[PBEsol] KNaMg2Bi2 (P4mm) (remark: without LO-TO splitting): top optical phonon = 254 cm⁻¹
[PET-MAD-S 1.6 (machine-learned potential)] BaC₄Mg (#65) (remark: without LO-TO splitting): top optical phonon = 1925 cm⁻¹